Simulation summary

Formula & Symmetry & Method & Remark & Formation energy [eV per atom] \\
\hline
1T-titanium diselenide & P-3m1, no. 164 & r2SCAN meta-GGA & doubtful: it includes the strain energy of another functional's geometry & -1.29 \\
calcite-type scandium borate & R-3c, no. 167 & r²SCAN+rVV10 & - & -3.33 \\